{"formula": "a free-standing (100) film of 6 cation layers cut from polar orthorhombic (Pca21) HfO2", "case": "polar axis c, 1×2 cell, bare, doped with 1 Ta for Hf and 1 N for O per 51 Å² cell, dopants in the middle layers", "xc": "r2SCAN+rVV10", "remark": "not checked against measurements; the doped film is only metastable", "shortest Ta–N distance [angstrom]": 1.94, "average change in bond vectors far from the dopants [angstrom]": 0.03}